DFT results

- NiSBr, sheet, +6% uniaxial strain along a shortest lattice vector, other dimensions held: DFT-LDA work function 5.59 eV
- WS2, ultrathin sheet, uniaxially strained by +3% along a shortest lattice vector: DFT (PBEsol) work function 5.71 eV
- WSO6, sheet: r2SCAN+rVV10 (remark: doubtful) work function 9.58 eV
- MoSe2, sheet, +1.5% biaxial strain in its plane: HSE06 hybrid DFT (remark: doubtful) work function 5.52 eV
- ZrTiP2Cl2, ultrathin sheet, biaxial in-plane strain ε = +2%: DFT-LDA (remark: doubtful) work function 5.85 eV
- GeSSe, ultrathin sheet: DFT-LDA (remark: doubtful) work function 5.90 eV
- ZrSnSe4, ultrathin sheet: DFT-LDA work function 6.01 eV
- TiZrPTe2, ultrathin sheet, +4.8% in-plane uniaxial strain perpendicular to the shortest lattice vector: DFT (PBEsol) work function 5.10 eV